transition-state theory on HSE06//r2SCAN+rVV10 predicts that Nb₁/h-BN monolayer (single adatom) (remark: the same calculation in r2SCAN+rVV10 missed its lab check on barriers; the prefactor is assumed, and may be tenfold off) has a rate per path of hopping in the easiest direction (25 °C) of 4.4e+06 s⁻¹, a rate per path of hopping in the easiest direction (100 °C) of 9.4e+07 s⁻¹, a rate per path of hopping in the easiest direction (250 °C) of 3.4e+09 s⁻¹ and a rate per path of hopping in the easiest direction (400 °C) of 2.6e+10 s⁻¹.

PBEsol ΔSCF on r2SCAN+rVV10 geometries gives a Si atom (bonded to 2 H and 2 Cl) of intact adsorbed SiH2Cl2 on clean a-Al2O3 slab (coverage 0.90 per nm²) (remark: its lab check passed, but had no case like this; one small patch, and a learned potential made the glass; at best metastable, as a reacted form is lower) a core-level Si 2p3/2 binding energy (from the vacuum level of the adsorbate-free surface, calibrated to one measured line) of 108.59 eV.

r2SCAN molecular dynamics gives the recoil ejection of SiH from the surface of initially clean asymmetric-dimer Si(100)-p(2×2) with H added to a coverage of 1.7 × 10¹⁴ atoms/cm² (kick along the outward normal to the group SiH as a whole, which has 3 Si-Si bonds to the surface and whose Si lies 1.38 Å below the highest atom, 1.18 nm² cell at 0 K) (remark: not checked against measurements) an outward kinetic energy left to the SiH once it has escaped (estimated after a recoil of 9.505 eV) of 0.96 eV and an outward kinetic energy left to the SiH once it has escaped (estimated after a recoil of 9.945 eV) of 1.43 eV.

HSE06 on r2SCAN geometries predicts that an extra Ca atom in amorphous phosphosilicate with eight Si per P (mean over cells' lowest sites) (remark: not checked against measurements; the glass is a bond-switching model) has a transition level above valence band (+2/0) of 3.64 eV.

LAK on r2SCAN geometries gives a Zn atom (bonded to 4 O; 3.19 Å from the defect) at an O vacancy holding one H (charge +1; as H on metal; the missing O was bonded to 2 In and 1 Ga; nearest metals In at 1.9 Å, In at 2.1 Å, Ga at 2.8 Å, Zn at 3.3 Å and Ga at 3.4 Å) in amorphous phase of In-Ga-Zn-O with 1:3:2 cation stoichiometry (remark: such values missed their lab check; a learned potential made the glass) a quadrupole coupling C_Q of ⁶⁷Zn of 30.2 MHz.

DFT-LDA gives polar orthorhombic (Pca21) HfO2 with Sc on 12.5% of the cation sites and compensating vacancies on 3.12% of the O sites ((001) film at 0% biaxial strain, one quasi-random Hf28Sc4O62 cell, uniform polarization reversal with oxygen crossing the cation planes, through Pbcm) (remark: the same calculation in r2SCAN+rVV10 missed its lab check; real films switch at far lower fields) an intrinsic coercive field from the path's steepest slope (forward) of 17.4 MV/cm and an intrinsic coercive field from the path's steepest slope (backward) of 17.2 MV/cm.

HISS gives a vacancy of Al next to a vacancy of N in wurtzite AlN in P63mc (net spin 0 μB at charge 0 and 1 μB at charge -1) a mass-weighted displacement ΔQ between the charge states (0/-1) of 3.14 amu^½ Å and a largest displacement of an atom between the charge states (0/-1) of 0.42 Å.

ωB97M-V/SMD//B3LYP-D4 gives In(OH)F(H2O)–OIn(OH)2(H2O) + H2O (aqueous In–O cleavage, In2O3 cluster model) (3 further explicit waters, in pure water, hydrolysis) (remark: this method missed its lab check; includes the metal's uptake of water; the metal may hold too few waters; forms with a further bridge, which can be much lower, were left out) an electronic energy of the transition state relative to the separated reactants (In-O breaks) of -83.5 kJ/mol.

r2SCAN+rVV10 predicts that a surface Ti atom (bonded to 4 O, and to O of the adsorbate; 1.5 Å below the adsorbate-free surface's top heavy atom) beside the adsorbed product of the step OH* + tBuOH → OtBu* + H2O on hydroxylated anatase TiO2(001), with 4.7 terminal OH per nm² (coverage 0.78 per nm²) (remark: the real surface's full reconstruction is left out; the product may have lower forms) has a shortest bond length Ti-O of 1.77 Å, a longest bond length Ti-O of 2.04 Å and a bond length Ti-O (to the adsorbate) of 1.81 Å.

HISS + one-dimensional multiphonon theory with HSE06 coupling gives a Tc atom occupying a Ti lattice site in tetragonal strontium titanium oxide (net spin 1 μB at charge +2 and 2 μB at charge +1) (remark: depends on the cell's size; may include a distortion of the host itself; from an extrapolated curve; other routes probably dominate; such values missed their lab check badly, and real capture can be far faster) a direct multiphonon capture cross-section at 300 K (electron capture at charge +2) of 7.8e-20 cm².

r2SCAN meta-GGA predicts that dissolved Sb in MoSi2 in I4/mmm (rich limits set by the pure elements or spontaneous vacancies, ignoring other compounds) (remark: not checked against measurements; may not be converged with the cell's size; this route is in doubt) has an equilibrium activation energy of diffusion as an interstitial, from its most stable site (Mo-rich) of 8.97 eV and an equilibrium activation energy of diffusion as an interstitial, from its most stable site (Si-rich) of 8.26 eV.

B3LYP-D4/C-PCM predicts that the third transition state in the aqueous cleavage of the Si-N bond of Si(NH2)2(OH)-NHSiH3 (a cluster model of silicon nitride) by F⁻ (2 further explicit waters, etchant at 1 mol/L, associative path; at this point: Si-N breaks and H transfer) has a Si-N distance (bond to the leaving group) of 2.381 Å and a magnitude of the imaginary frequency of 161 cm-1.

r2SCAN meta-GGA gives Mo impurity in cubic platinum dialuminide in No. 225 (rich limits set by the pure elements or spontaneous vacancies, ignoring other compounds) (remark: this method missed its lab check) an equilibrium activation energy of diffusion by Al vacancies, from its most stable site (Pt-rich) of 2.33 eV and an equilibrium activation energy of diffusion by Al vacancies, from its most stable site (Al-rich) of 4.35 eV.

HSE06 hybrid DFT predicts that an In dangling bond (backed by two P and one O) with added Cl near the interface of Al2O3 on In-terminated InP(001) (0.4 Å into the InP from interface 1, the upper cation-terminated (001) face of InP against Al2O3) (remark: one site in one model; the site was built around H, so may be tight; a lower structure may be missing; the passivant also bonds to other atoms; not checked against measurements) has a binding energy (positive if bound) relative to a free Cl atom (charge 0 before and after) of 3.91 eV and a binding energy (positive if bound) relative to a free Cl atom (Fermi level at the CBM of InP) of 3.91 eV.

HSE06 ΔSCF gives an O atom (bonded to 1 H at 0.97 Å and 3 Hf at 2.15 to 2.35 Å; bonded to the added H; 4.4 Å into the amorphous Hf0.5Zr0.5O2 from the interface) at interstitial H (charge +1; 4.6 Å into the amorphous Hf0.5Zr0.5O2 from the interface) in a stack of amorphous Hf0.5Zr0.5O2 on amorphous SiO2 (remark: atoms' shifts narrowly missed their lab check; one small model of the interface) a core-level O 1s binding-energy shift (relative to the same atom without the defect) of 2.56 eV.

ωB97X-D3(BJ) predicts that gaseous MoH(EtCp)2(NH2) has a dipole moment of 1.71 D.

r2SCAN+rVV10 gives the band of the skeletal bend at C bonded to O and W (mixed with the skeletal bend at C bonded to O, two Ru and W; skeletal bend at W bonded to five C and four Ru; the lower in wavenumber of 2 such; 2 modes per cell) at the reacting site before the step W(CO)5* → W(CO)4* + CO* (earlier: W(CO)6 dissociates at its bond to CO) on uncovered (0001) face of ruthenium (1.0 nm² cell) a share of the named motion in the band of 31 %.

rev-vdW-DF2 predicts that an ordered monolayer of the alcohol C12H26O (R-OH → RO* + ½ H2, R = dodecyl) on clean Cu(100) single-crystal surface (5.26 molecules per nm², 2 per cell) (remark: this kind of calculation missed its lab check; such changes were mostly too negative) has a change in work function on coating of -1.23 eV.

PBEsol ΔSCF on HSE06 geometries gives a C atom (bonded to 1 H at 1.11 Å and 3 Si at 1.88 to 1.91 Å; bonded to the added H; 0.6 Å into the 4H-SiC from the interface at the Si face (0001) of 4H-SiC) at Al on Si's site with added H (charge 0; 1.5 Å into the 4H-SiC from the interface at the Si face (0001) of 4H-SiC) in a stack of nitrided SiO2 on the polar faces of 4H-SiC (remark: atoms' shifts narrowly missed their lab check; one small model of the interface) a core-level C 1s binding-energy shift (relative to the same atom without the defect) of 0.24 eV, an initial-state part of the C 1s shift (relative to the same atom without the defect) of -0.05 eV and a final-state (screening) part of the C 1s shift (relative to the same atom without the defect) of 0.29 eV.

HSE06 hybrid DFT gives the complex formed by a Li atom occupying a Ga lattice site and a Li interstitial in gallium mononitride (charge 0, spin 1/2, about Cs symmetry, nucleus: Ga with 4 N at 1.91 to 1.97 Å and 1 Li at 2.62 Å, 1.97 Å from the atom with the most spin, mean of 2 alike) a quadrupole coupling eQVzz/h of ⁶⁹Ga of 21.4 MHz, a field-gradient asymmetry η of 0.40, a net spin on the atom (in its Voronoi cell) of -0.005 electrons, a net s spin on the atom (in its PAW sphere) of -0.005 electrons, a net p spin on the atom (in its PAW sphere) of -0.008 electrons and a net d spin on the atom (in its PAW sphere) of 0.009 electrons.

binary-encounter-Bethe (BEB) theory on G0W0 levels//ωB97X-D3(BJ) predicts that gaseous SiH2BrI (name: bromoiodosilane) (remark: not checked against measurements) has an electron energy at the peak of the ionization cross section of 57 eV.

r2SCAN meta-GGA gives the complex formed by substitutional Ga and substitutional Si in germanium (at the measured lattice, charge -1, C3v symmetry, local vibrational mode: the highest of 2, mainly a stretch of Ga-Si) a harmonic wavenumber of 389 cm-1, a harmonic wavenumber (64-site cell, one k-point) of 393 cm-1 and a harmonic wavenumber (³⁰Si in place of ²⁸Si at the defect's Si) of 379 cm-1.

HSE06-D3(BJ)//r2SCAN+rVV10 gives the reaction Zr* + 4 F* + 2 NH3(g) → Zr vacancy + ZrF4(NH3)2(g) at a top Zr atom (originally bonded to 6 F) on glassy ZrF4 (1.39 nm² cell) (remark: not checked against measurements; one site of one small amorphous model) an overall reaction energy per atom removed of 0.94 eV.

HSE06 on r2SCAN+rVV10 geometries gives lanthanum and vanadium co-doped tetragonal-phase HfO2 (P42/nmc), at 6.25% and 6.25% of cation sites, respectively (stress-free, one quasi-random Hf28La2V2O64 cell) (remark: not checked against measurements; the tetragonal cell is distorted, and is tetragonal only on average) a computed band gap (counting any defect levels) of 3.8 eV.

DD-PBE0 on HSE06 geometries gives the complex formed by an Al atom occupying a Ge lattice site and a Ga atom occupying a Ge lattice site in rutile germanium oxide (charge 0, spin 1, about Cs symmetry, nucleus: O with 2 Ge at 1.97 to 2.01 Å and 1 Ga at 2.06 Å, 3.0 Å from the atom with the most spin) an isotropic ¹⁷O hyperfine coupling a of -27.0 MHz, an axial ¹⁷O hyperfine coupling b (A∥ = a + 2b) of -63.1 MHz, a quadrupole coupling eQVzz/h of ¹⁷O of -11.7 MHz and a net spin on the atom (in its Voronoi cell) of 0.828 electrons.

RPBE//r2SCAN+rVV10 predicts that the etch step *Ga + *OH + HCl(g) → *Ga-Cl + H2O(g) (HCl turning OH into H2O; once the site has reacted with 1 HCl) on pristine β-Ga2O3(010) (1.37 nm² cell) (remark: not checked against measurements; a barrierless path may exist; the surface is metastable, as it has a lower form) has an activation barrier (from the adsorbed state) of 0.29 eV, a transition-state energy (relative to the separated reactants) of 0.34 eV and a reverse barrier (from the adsorbed products) of 0.94 eV.

HSE06 on r2SCAN geometries predicts that a Zn atom (bonded to 4 O; 2.77 Å from the defect) at interstitial H (charge -1; as H on metal; nearest metals Zn at 1.7 Å, Zn at 1.9 Å, Zn at 2.5 Å, Zn at 2.8 Å and Zn at 3.1 Å) in amorphous phase of In-Ga-Zn-O with 2:1:3 cation stoichiometry (remark: such values missed their lab check; a learned potential made the glass; usually not the lowest form at this charge; includes a lasting rearrangement of the glass) has a quadrupole coupling C_Q of ⁶⁷Zn of -22.4 MHz.

DFT (PBEsol) predicts that diffusion of the pair of substitutional S and a vacancy on Al sites along the coincidence interface of Al3Sc(111) with N-terminated WC-type TaN(0001) (matched at 1:4 surface cells, rotated by 0°, TaN strained by -1.6% and -1.6%) (remark: the same calculation in r2SCAN missed its lab check; an idealized interface; a lower path may exist) has a migration barrier (along [10-1]) of 1.66 eV, a migration barrier (along [-12-1]) of 1.66 eV, a migration barrier in the easiest direction minus the bulk's of 0.31 eV and a migration barrier in the easiest direction minus the bulk's, plus the segregation energy of -0.44 eV.

DFT (PBEsol) predicts that a cluster of 5 Re atoms on a WS2 monolayer (lowest form found, unreacted with the surface) (remark: the same calculation in r2SCAN+rVV10 missed its lab check) has an energy per atom relative to the bulk metal of 3.46 eV and a binding energy per atom against free atoms (positive if bound) of 5.32 eV.

LC-ωPBE-D3(BJ)/SMD//B3LYP-D4 gives the attack of HCl on Sn(CH3)2(OH)-OSn(OH)2CH3 (a cluster representing a tin-oxo resist) that breaks the Sn–O bond in water (3 further explicit waters, etchant at 1 mol/L, its parts already together, a path on which the metal first binds the new group) (remark: this method missed its lab check; the vibrations don't confirm a saddle; a lower path may exist; the metal has fewer neighbors than in many solids, so may react far more easily than its film; the metal may hold too few waters; ωB97M-V's barriers on metals are below measured ones; forms with a further bridge, which can be much lower, were left out) a Gibbs energy barrier at 25 °C (largest rise from the reactants or any minimum reached first) of 24.1 kJ/mol and a log10 of the Eyring rate per bond in s⁻¹ (25 °C, 1 mol/L of preassociated etchant) of 8.6.

DFT (PBEsol) predicts that Ru substituting for Co at the coincidence interface of B20 CoSi(001) with O-terminated α-quartz SiO2(0001) (one solute atom per 1.54 nm², matched at 8:7 surface cells, rotated by 0°, SiO2 strained by 2.9% and 1.8%) (remark: not checked against measurements; an idealized interface, with no sites tried inside the SiO2; the partner has distorted; the host has moments that may be an artifact; the interface was relaxed in a higher electronic state) has a segregation energy from a substitutional site in bulk CoSi (negative if bound) (most stable site) of -0.65 eV.

r2SCAN meta-GGA predicts that a Zn atom (bonded to 4 O; 2.50 Å from the defect) at interstitial H (charge -1; as a hydroxyl; nearest metals Zn at 2.5 Å, Zn at 2.5 Å, In at 2.7 Å, In at 2.9 Å and Zn at 3.0 Å) in a-In-Zn-O (cation ratio In:Zn = 1:2) (remark: not checked against measurements; a learned potential made the glass; it may ionize in a larger cell; metals trap two of the electrons, and in HSE06 such forms are almost never as stable as charge +1; includes a lasting rearrangement of the glass; without the cell's charged background, about 0.2 eV higher per unit of positive charge; with the core hole its sign may differ) has an initial-state Zn 1s binding-energy shift (relative to its element's mean in the defect-free film) of -0.16 eV and an initial-state Zn 1s binding-energy shift (relative to the same atom without the defect) of 0.07 eV.